Computed values

According to r2SCAN+rVV10 with HSE06 band edges, a F-43m CdS(110)/Fd-3m Y2Ti2O7(110) heterostructure has a VBM of CdS relative to Y2Ti2O7 of 1.41 eV and a CBM of CdS relative to Y2Ti2O7 of -0.978 eV.
According to r2SCAN+rVV10, Pa-3 SrN2O6(110) deposited on F-43m YPtSb(110) has an interface separation energy of 0.946 J m⁻², a shortest distance across the interface of 2.09 angstrom and an interfacial dipole energy of 0.171 eV.
According to r2SCAN+rVV10 with HSE06 band edges, the 1L-BiOCl/Ru(0001) interface (remark: this method failed a lab check: a barrier's change between two contacts, against spectra) has a p-type barrier height of 3.77 eV.
According to r2SCAN+rVV10 with HSE06 band edges, P-4m2 AlGaAs2(100) [zincblende (110)] on P63/mmc InSe(0001) has a VBM of AlGaAs2 relative to InSe of 0.229 eV and a CBM of AlGaAs2 relative to InSe of 0.857 eV.
At the r2SCAN+rVV10 level, monolayer GaS on As(0001) shows a rigid work of separation of 0.206 J m⁻², an equilibrium interlayer distance deq of 3.66 angstrom, a contact work function of 4.32 eV and a shift of the vacuum level caused by the 2D overlayer of -0.0742 eV.
At the r2SCAN+rVV10 level, monolayer PtTeS stacked on monolayer ZrSe2 shows an E_bind of 14.9 meV/Å^2, a van der Waals gap of 3.26 angstrom and an interface dipole potential step of 0.103 eV.
At the r2SCAN+rVV10 level, Fm-3m CaO(100) deposited on Pnma Ca2Si(001) shows an interface separation energy of 0.560 J m⁻², a shortest distance across the interface of 2.37 angstrom and an interfacial dipole energy of -1.47 eV.
At the r2SCAN+rVV10 with HSE06 band edges level, a P6_3mc AlN(10-10)/R-3c AlF3(01-12) heterostructure shows a VBM of AlN relative to AlF3 of 4.26 eV and a CBM of AlN relative to AlF3 of -0.838 eV.
At the r2SCAN+rVV10 with HSE06 band edges level, Pnnm FeP2(010) covered by I4/mcm Mo5Si3(101) (remark: this method failed a lab check: a barrier's change between two metals on one substrate) shows an n-type barrier height of 0.314 eV and a p-type barrier height of 1.30 eV.
At the HSE06 + SOC level, GaP0.1875Sb0.8125/AlAs0.5Sb0.5 on InP(001) shows a CBM of AlAs0.5Sb0.5 relative to GaP0.1875Sb0.8125 of 0.0815 eV, a VBM of GaP0.1875Sb0.8125 relative to AlAs0.5Sb0.5 of 0.694 eV, a theoretical Eg(GaP0.1875Sb0.8125) of 0.791 eV and a theoretical Eg(AlAs0.5Sb0.5) of 1.57 eV.
According to r2SCAN+rVV10, Fm-3m Pb(100) deposited on F-43m ZnS(110), coincidence cell 2 has a shortest distance across the interface of 2.88 angstrom and an interfacial dipole energy of -0.887 eV.
At the r2SCAN+rVV10 level, Fm-3m Li2O(111) deposited on R-3m RbPrSe2(0001) shows an interface separation energy of 0.184 J m⁻², a shortest distance across the interface of 2.59 angstrom and an interfacial dipole energy of 0.298 eV.